DFT results

r²SCAN run on half-Heusler NbIrGe (space group F-43m) finished: energy separation between the two highest valence bands = 0.00 eV
r2SCAN+U run on Mn2YBaO5 (space group P4/nmm, no. 129) finished: Ba-site V_zz = 11.1 ×10²¹ V/m², η_Q(Ba) = 0.00, magnitude of the Ba quadrupole coupling constant = 63.5 MHz, max. NQR freq. (Ba) = 31.7 MHz, Y-site V_zz = -0.04 ×10²¹ V/m²